At the DFT (r2SCAN) level, an In atom (bonded to 6 O; 3.93 Å from the defect) at an O vacancy holding one H (charge -1; as H on metal; the missing O was bonded to 2 In and 1 Ga; nearest metals Ga at 1.8 Å, In at 2.2 Å, In at 2.4 Å, Ga at 3.4 Å and Zn at 3.5 Å) in amorphous multicomponent oxide with In, Ga and Zn cations in a mole ratio of 3:1:2 (remark: such values missed their lab check, which had only other elements; a learned potential made the glass; it may ionize in a larger cell; metals trap two of the electrons, and in HSE06 such forms are almost never as stable as charge +1; the sign means little, as η is near 1) shows a quadrupole coupling C_Q of ¹¹⁵In of 258 MHz and a field-gradient asymmetry η of 0.99.
At the DFT (r2SCAN) level, an In atom (bonded to 6 O; to 5 O without the defect; 3.46 Å from the defect) at interstitial H (charge -1; as a hydroxyl; nearest metals Zn at 2.4 Å, Zn at 2.5 Å, Zn at 2.5 Å, Ga at 2.7 Å and In at 2.8 Å) in amorphous multicomponent oxide with In, Ga and Zn cations in a mole ratio of 5:1:6 (remark: such values missed their lab check, which had only other elements; a learned potential made the glass; it may ionize in a larger cell; metals trap two of the electrons, and in HSE06 such forms are almost never as stable as charge +1; includes a lasting rearrangement of the glass) shows a quadrupole coupling C_Q of ¹¹⁵In of 260 MHz and a field-gradient asymmetry η of 0.32.
According to LAK on r²SCAN geometries, an In atom (bonded to 4 O; 3.45 Å from the defect) at interstitial H (charge +1; as a hydroxyl; nearest metals Zn at 2.4 Å, Zn at 2.4 Å, Ga at 2.7 Å, In at 2.9 Å and Zn at 3.4 Å) in amorphous InGaZnO4 with a low mass density of 4.75 g cm⁻³ (remark: such values missed their lab check, which had only other elements; a learned potential made the glass) has a quadrupole coupling C_Q of ¹¹⁵In of 152 MHz.
At the HSE06 on r²SCAN geometries level, an In atom (bonded to 6 O; 2.82 Å from the defect) at interstitial H (charge -1; as a hydroxyl; nearest metals Zn at 2.5 Å, Ga at 2.5 Å, In at 2.8 Å, Zn at 2.8 Å and In at 3.0 Å) in amorphous multicomponent oxide with In, Ga and Zn cations in a mole ratio of 2:2:1 (remark: such values missed their lab check, which had only other elements; a learned potential made the glass; metals trap two of the electrons, and in HSE06 such forms are almost never as stable as charge +1) shows a quadrupole coupling C_Q of ¹¹⁵In of 209 MHz.
According to HSE06 on r²SCAN geometries, an In atom (with a share of the trapped electrons; neighbours O at 2.08, 2.10 and 2.20 Å; nearest metal Zn at 2.64 Å; 3.13 Å from the defect) at interstitial H (charge -1; as a hydroxyl; nearest metals Ga at 2.4 Å, Ga at 2.5 Å, In at 2.6 Å, Zn at 3.0 Å and In at 3.1 Å) in amorphous multicomponent oxide with In, Ga and Zn cations in a mole ratio of 5:1:3 (remark: such values missed their lab check, which had only other elements; a learned potential made the glass; it may ionize in a larger cell; metals trap two of the electrons, and in HSE06 such forms are almost never as stable as charge +1; includes a lasting rearrangement of the glass) has a quadrupole coupling C_Q of ¹¹⁵In of 260 MHz and a field-gradient asymmetry η of 0.63.
According to LAK on r²SCAN geometries, an In atom (neighbours O at 2.01, 2.08 and 2.08 Å; H at 1.83 Å; nearest metal Ga at 3.17 Å; 1.83 Å from the defect) at an O vacancy holding one H (charge -1; as H on metal; the missing O was bonded to 2 In and 2 Zn; nearest metals In at 2.1 Å, Zn at 2.2 Å, Zn at 2.3 Å, In at 2.4 Å and In at 2.8 Å) in amorphous In-Ga-Zn oxide (In:Ga:Zn = 4:2:3) (remark: such values missed their lab check, which had only other elements; a learned potential made the glass; it may ionize in a larger cell; metals trap two of the electrons, and in HSE06 such forms are almost never as stable as charge +1; the sign means little, as η is near 1) has a quadrupole coupling C_Q of ¹¹⁵In of -150 MHz and a field-gradient asymmetry η of 0.88.
According to DFT (r2SCAN), an In atom (neighbours O at 2.04, 2.05, 2.10, 2.24 and 2.32 Å; nearest metal In at 3.06 Å; 2.05 Å from the defect) at an O vacancy (charge +2; the missing O was bonded to 2 In and 1 Ga; nearest metals In at 2.0 Å, In at 2.2 Å, Ga at 2.3 Å, In at 3.6 Å and Zn at 3.8 Å) in amorphous In-Ga-Zn oxide (In:Ga:Zn = 10:1:1) (remark: such values missed their lab check, which had only other elements; a learned potential made the glass; includes a lasting rearrangement of the glass) has a quadrupole coupling C_Q of ¹¹⁵In of -249 MHz and a field-gradient asymmetry η of 0.63.
At the r²SCAN with semicore states level, an In atom (bonded to 6 O at 2.11 to 2.31 Å) in non-crystalline In2O3 (defect-free, quenched sample 4) (remark: such values missed their lab check, which had only other elements; a learned potential made the glass) shows a quadrupole coupling C_Q of ¹¹⁵In of 152 MHz.
At the HSE06 on r²SCAN geometries level, an In atom (bonded to 5 O; to 6 O without the defect; 2.50 Å from the defect) at an O vacancy (charge +2; the missing O was bonded to 2 In and 1 Zn; nearest metals In at 2.2 Å, In at 2.5 Å, Zn at 2.7 Å, Ga at 3.4 Å and Ga at 3.5 Å) in amorphous In-Ga-Zn oxide (In:Ga:Zn = 1:3:2) (remark: such values missed their lab check, which had only other elements; a learned potential made the glass; includes a lasting rearrangement of the glass) shows a quadrupole coupling C_Q of ¹¹⁵In of -160 MHz.
At the HSE06 on r²SCAN geometries level, an In atom (bonded to 5 O; to 6 O without the defect; 4.00 Å from the defect) at an O vacancy (charge +2; the missing O was bonded to 2 In and 1 Ga; nearest metals In at 2.1 Å, In at 2.2 Å, Ga at 2.2 Å, In at 3.2 Å and In at 3.9 Å) in amorphous multicomponent oxide with In, Ga and Zn cations in a mole ratio of 4:1:1 (remark: such values missed their lab check, which had only other elements; a learned potential made the glass) shows a quadrupole coupling C_Q of ¹¹⁵In of 160 MHz.
At the LAK on r²SCAN geometries level, an In atom (bonded to 5 O; 3.14 Å from the defect) at interstitial H (charge -1; as a hydroxyl; nearest metals In at 2.5 Å, In at 2.5 Å, In at 2.8 Å, In at 3.0 Å and In at 3.1 Å) in amorphous InGaO_x (In/Ga = 3/1) (remark: such values missed their lab check, which had only other elements; a learned potential made the glass; it may ionize in a larger cell; metals trap two of the electrons, and in HSE06 such forms are almost never as stable as charge +1; includes a lasting rearrangement of the glass) shows a quadrupole coupling C_Q of ¹¹⁵In of 288 MHz.
At the HSE06 on r²SCAN geometries level, an In atom (bonded to 5 O; 2.70 Å from the defect) at interstitial H (charge +1; as a hydroxyl; nearest metals Zn at 2.7 Å, In at 2.7 Å, In at 2.9 Å, Zn at 3.0 Å and In at 3.2 Å) in amorphous InZnO_x (In/Zn = 2/1) (remark: such values missed their lab check, which had only other elements; a learned potential made the glass; the sign means little, as η is near 1) shows a quadrupole coupling C_Q of ¹¹⁵In of -225 MHz.
At the LAK on r²SCAN geometries level, an In atom (with a share of the trapped electrons; neighbours O at 2.11 and 2.18 Å; nearest metal In at 2.83 Å; 1.76 Å from the defect) at an O vacancy holding one H (charge -1; as H on metal; the missing O was bonded to 2 In and 1 Ga; nearest metals In at 1.8 Å, In at 2.1 Å, Ga at 2.1 Å, In at 3.7 Å and Ga at 3.7 Å) in amorphous InGaO_x (In/Ga = 1/1) (remark: such values missed their lab check, which had only other elements; a learned potential made the glass; metals trap two of the electrons, and in HSE06 such forms are almost never as stable as charge +1) shows a quadrupole coupling C_Q of ¹¹⁵In of -508 MHz and a field-gradient asymmetry η of 0.84.
At the HSE06 on r²SCAN geometries level, an In atom (bonded to 4 O at 1.99 to 2.09 Å) in amorphous multicomponent oxide with In, Ga and Zn cations in a mole ratio of 2:1:1 (defect-free, quenched sample 5) (remark: such values missed their lab check, which had only other elements; a learned potential made the glass) shows a quadrupole coupling C_Q of ¹¹⁵In of -223 MHz.